Calculated properties

Fe₃Co₂(010) slab (Fmmm), 7.9 Å slab | DFT (r2SCAN) | workfunction: 4.95 eV
hcp Ni (P63/mmc), (0001) surface, 14.3 Å film | DFT (PBE) | workfunction: 5.06 eV [experimental value: Ni (Fm-3m): work function 5.2 eV (typical value)]
orthorhombic RuB₂(100) slab, 4.3 Å slab | rVV10 | workfunction: 5.09 eV
In, (0001)-oriented film, thickness t ≈ 14 Å | DFT (PBE) | workfunction: 3.88 eV
B1 CdO(001) slab, 14.1 Å slab | DFT (PBEsol) (remark: doubtful) | workfunction: 4.94 eV
NaTl-type LiZn(111) slab (Fd3̄m), 3.5 Å slab | DFT (r2SCAN) | workfunction: 2.93 eV
PdNiSi₂(010) slab (Pmn2₁), 10.7 Å slab | DFT (PBEsol) | workfunction: 4.77 eV
Ta₂WMo₂(010) slab (Fmmm), 6.8 Å slab | DFT (r2SCAN) | workfunction: 4.82 eV